{"formula": "clean Si₀.₅Ge₀.₅(100)-p(2×2) with buckled dimers", "case": "surface Ge atom (bonded to 3 Si, and to C of the adsorbate; 0.5 Å below the adsorbate-free surface's top heavy atom) beside intact adsorbed RuCp2, at a coverage of 0.82/nm²", "xc": "r2SCAN on r2SCAN+rVV10 geometries", "remark": "one random arrangement of the alloy; partly dissociated, with a bond stretched by over 18%", "Q_Bader of Ge (ground state) [e]": 0.04, "Bader charge on Ge in the core-hole state, including the charge of the hole [e]": -0.55}
{"formula": "reaction SiH3CH3* → CH3* + SiH3* on Co/Si-terminated CoSi(100) precovered with 1.9 (EtCp) per nm²", "case": "in-plane cell area 1.56 nm²", "xc": "optB88-vdW//rev-vdW-DF2", "remark": "not checked against measurements; it may split as it lands", "reaction energy at infinite separation of the adsorbed species [eV]": -0.06}
{"formula": "amorphous In-Ga-Zn oxide (In:Ga:Zn = 1:1:4)", "case": "Zn atom (bonded to 3 O and 1 H; to 4 O without the defect; 1.81 Å from the defect) (the lower in coupling of 2 such) at an O vacancy holding one H (charge +1; as H on metal; the missing O was bonded to 1 In and 3 Zn; nearest metals Zn at 1.8 Å, Zn at 1.8 Å, Zn at 2.0 Å, In at 2.4 Å and Ga at 3.6 Å)", "xc": "LAK on r2SCAN geometries", "remark": "such values missed their lab check; a learned potential made the glass", "QCC C_Q for Zn-67 [MHz]": -33.9}
{"formula": "GaAs (F-43m) at a substitutional Pb doping level of 6.9×10²⁰ cm⁻³ (Ga-site dopant fraction x = 3.12%)", "case": "neutral dopants in a periodic supercell, undoped r2SCAN lattice parameters, without SOC", "xc": "r²SCAN", "remark": "not checked against measurements; its carriers are neither clearly free nor bound; the conduction band edge is ill-defined", "doping-induced shift of the lowest level of the split conduction band edge (minority spin) [eV]": -0.218, "spectral weight of the lowest minority-spin CBM-derived level [%]": 44, "minority-spin CB edge shift (doped − undoped), second-lowest split level [eV]": 0.059, "minority-spin spectral weight of the second-lowest level of the split conduction band edge [%]": 54}